First-principles data

crystal; symmetry; system; theory; mean distance from the Al site to its 12 nearest neighbours [Å]
TiCr5Al2; P-4m2; keeping the TiCr5Ga2 lattice; r²SCAN; 2.588
Pt2NiAgAl8; P2/m; -; PBEsol; 2.737